First-principles data

Compound & Symmetry & Functional & Formation energy [eV/atom] \\
\hline
orthorhombic La5Sn2C2 & Pbam & r²SCAN & -0.64 \\
triclinic C14H11CdClN4S & P-1 & r²SCAN+rVV10 & -0.07 \\
triclinic C36H30Br2MnO2P2 & P1 & r²SCAN+rVV10 & -0.12 \\
triclinic tantalum tetraiodide & P-1 & r²SCAN+rVV10 & -0.52 \\